With r2SCAN+SOC, we obtain for monoclinic silver metaborate [C2/c] a r2SCAN gap with SOC of 2.00 eV.
Calculations on monoclinic Na2 Pa1 Te4 Tl1 [P2/m] with r2SCAN+SOC yield a r2SCAN gap with SOC of 0.17 eV.